Computed values

Calculations on the (100) face of CoAl<sub>6</sub> [#12] (8.6 Å film) with r2SCAN meta-GGA (remark: doubtful: it includes the strain energy of another functional's geometry) yield a surface energy σ of 1.0 J m⁻².

Calculations on BaSrBi<sub>5</sub>Sb [#123] with GGA-PBE yield a ΔH<sub>f</sub> of -0.5 eV/atom.

With r2SCAN meta-GGA, we obtain for a neutral Sn-site vacancy (VSn) (next to 4 Sn) in SiSn [#156] (24-atom cell, Si-rich) (remark: doubtful: it includes the strain energy of another functional's geometry) a ΔE<sub>f</sub> of 0.8 eV.

Calculations on a sheet of alpha-vanadia [#59] (1 layer) with optB88-vdW yield a VBM depth below vacuum of 8.9 eV.

Calculations on a sheet of gallium(II) telluride (GaTe) [#160] (3 layers) with r²SCAN+D3(BJ) (remark: doubtful) yield an EA of 4.1 eV.

With WC, we obtain for the (100) surface of tetragonal LaOCl [P4/nmm] (4.1 Å film) an EA of 2.3 eV.

With GGA-PBE, we obtain for the (110) face of CuSnP<sub>2</sub> [#122] (3.9 Å film) a WF of 5.2 eV.

With LDA (VWN), we obtain for Co<sub>2</sub>Ag<sub>2</sub>Si<sub>3</sub>Ge [#6] a calculated E<sub>gap</sub> of 0.0 eV.

Calculations on a 2D form of ReMo₄S₁₀ [Cm] (1L) with PBE+D3(BJ) yield a WF of 4.3 eV.

With GGA-PBE, we obtain for the (111) face of γ′-NbCo<sub>3</sub> (4.1 Å film) a near-Fermi-level density of states (DOS, window half-width ≈ 0.2 eV) of 1.933 states/eV per atom.

Calculations on a neutral In vacancy in spinel CdIn2O4 [Fd-3m] (28-atom cell) with GGA-PBE yield a calculated largest eigenvalue gap in the neighborhood of the Fermi level of 0.897 eV and a calculated occupied-unoccupied gap of 0.000 eV.

With GGA-PBEsol, we obtain for the (10-10) face of ZrSiC<sub>2</sub> [#186] (5.7 Å film) a surface energy σ of 1.4 J m⁻².

Calculations on the (010) face of Ta<sub>2</sub>AsP [#44] (10.2 Å film) with GGA-PBEsol yield a near-Fermi-level density of states (DOS, window half-width ≈ 0.2 eV) of 0.521 states/eV per atom.

Calculations on the (110) face of stishovite (silicon dioxide) [#136] (11.9 Å film) with r2SCAN meta-GGA yield an EA of 3.5 eV. In the lab, SiO2 (amorphous) shows an electron affinity of 0.9 eV (300 K, approximate).

Calculations on P incorporated on the Si sublattice (PSi) (site 3 of 11) in GeSi<sub>11</sub> [#8] (1 in 33) with GFN1-xTB (tight binding) yield a calculated largest eigenvalue gap in the neighborhood of the Fermi level of 0.284 eV and a calculated occupied-unoccupied gap of 0.000 eV.

With GGA-PBE, we obtain for the (0001) face of δ-Pd<sub>2</sub>Al<sub>3</sub> [#164] (15.7 Å film) a surface energy σ of 1.4 J m⁻².

Calculations on the (11-20) face of InGaAlAs<sub>3</sub> [#156] (4.2 Å film) with GGA-PBE yield a surface energy σ of 0.4 J m⁻².

Calculations on SnGeSeTe [#160] with rev-vdW-DF2 yield a second-order elastic constant C<sub>33</sub> of 38.38 GPa, a second-order elastic constant C<sub>44</sub> of 26.62 GPa, a Poisson's ratio (Voigt–Reuss–Hill average) of 0.243, a longitudinal sound speed in the polycrystalline material of 3.354 km s⁻¹, a transverse sound velocity v<sub>t</sub> of the polycrystalline aggregate of 1.955 km s⁻¹ and a Debye temperature from elastic wave velocities of 210.4 K.

Calculations on In<sub>4</sub>Al<sub>2</sub>PAs<sub>5</sub> [#8] with GGA-PBEsol yield a ΔH<sub>f</sub> of -0.3 eV/atom.

With r2SCAN meta-GGA, we obtain for a neutral Pb vacancy in PbSi2C3 [P63mc] (36-atom cell) (remark: doubtful: the moment doesn't fit the electron count, so bands are partly filled on this k-mesh) a total magnetization of the cell of 1.12 Bohr magnetons and a maximum local spin moment of 0.391 Bohr magnetons.

Calculations on neutral antisite Re on the Si sublattice (ReSi) (6-fold site) in NbReSi [#157] (27-atom cell) with optB88-vdW yield a near-Fermi-level density of states (DOS, window half-width ≈ 0.4 eV) of 0.581 states/eV per atom.

Calculations on neutral antisite Ti on the Mo sublattice (TiMo) in TiMoN<sub>2</sub> [#164] (under +0.5% of biaxial strain in the (0001) plane, 36-atom cell) with GGA-PBE yield a near-Fermi-level density of states (DOS, window half-width ≈ 0.4 eV) of 0.436 states/eV per atom.

With r2SCAN meta-GGA, we obtain for Al1 As2 Au1 Li2 [#160] a near-Fermi-level density of states (DOS, window half-width ≈ 0.4 eV) of 0.092 states/eV per atom.

With DFT-LDA, we obtain for beta-zirconium monosilicide a near-Fermi-level density of states (DOS, window half-width ≈ 0.2 eV) of 0.277 states/eV per atom.

Calculations on the (001) face of CrGeTe<sub>2</sub> [#58] (4.1 Å film) with GGA-PBE yield a net magnetic moment μ of 1.0 μ_B/atom.

Calculations on InAl<sub>5</sub>As<sub>6</sub> [#156] with GGA-PBEsol (remark: doubtful) yield a c-axis lattice parameter of 20.02 Å.

With HSE06 hybrid DFT, we obtain for Zr<sub>2</sub>S<sub>3</sub>Se [#156] a calculated largest eigenvalue gap in the neighborhood of the Fermi level of 1.087 eV and a calculated occupied-unoccupied gap of 1.087 eV.

With GGA-PBE, we obtain for the (11-20) face of CoPd [#166] (6.7 Å film) a surface energy σ of 1.7 J m⁻².

Calculations on the (11-20) face of Al<sub>2</sub>AsBi [#156] (6.4 Å film) with HSE06 hybrid DFT yield a VBM depth below vacuum of 5.0 eV.

Calculations on ThGeTe [#139] with SevenNet-l3i5 (machine-learned potential) yield a VRH shear modulus G of 28.32 GPa, an E<sub>VRH</sub> of 74.03 GPa, a second-order elastic constant C<sub>11</sub> of 101.0 GPa, a second-order elastic constant C<sub>12</sub> of 47.83 GPa, a second-order elastic constant C<sub>13</sub> of 49.58 GPa and a second-order elastic constant C<sub>33</sub> of 82.38 GPa.

Calculations on Pt<sub>2</sub>GeSi [#26] with GGA-PBEsol yield a lattice constant a of 3.663 Å, a length of lattice vector b of 6.008 Å, a c-axis lattice parameter of 5.663 Å, a ρ of 13.08 g/cm^3, a mean nearest-neighbour distance of 2.442 Å and a smallest interatomic separation of 2.404 Å.

With r2SCAN meta-GGA, we obtain for Ti<sub>4</sub>NbAl<sub>2</sub>C<sub>3</sub> [#160] (remark: doubtful: it includes the strain energy of another functional's geometry) a ΔH<sub>f</sub> of -0.8 eV/atom.